## atomic B on the Si-terminated NiSi2(111) surface, 2.0 B atoms/nm², most stable site
rev-vdW-DF2 results
z(B) − z(top atoms of clean surface): 0.90 Å
B–Ni NN distance: 2.06 Å
B–Si NN distance: 2.09 Å
atoms-in-molecules (AIM) charge of boron: -0.84 e